{"compound": "α-cristobalite SiO2(101) with 4.9 single silanols per nm²", "system": "reaction Ta-O-H* + ZnEt2 → Ta-O-ZnEt* + C2H6 (next cycle's ligand exchange; following O-H* + TaCl5 → O-TaCl4* + HCl and then O-TaCl4* + H2O → O-TaCl3(OH)* + HCl and then O-TaCl3(OH)* + H2O → O-TaCl2(OH)2* + HCl and then O-TaCl2(OH)2* + H2O → O-TaCl(OH)3* + HCl and then O-TaCl(OH)3* + H2O → O-Ta(OH)4* + HCl; the grafted Ta is bonded to one O and one OH of the surface), 1.63 nm² cell", "method": "rev-vdW-DF2//r²SCAN+rVV10", "remark": "not checked against measurements", "adsorption energy prior to reaction (negative values indicate binding) [eV]": -0.61, "ΔE from infinitely separated reactants to infinitely separated products [eV]": -1.51, "energy of the adsorbed products relative to the separated reactants, prior to desorption [eV]": -1.62, "energy required to desorb the gaseous product [eV]": 0.11}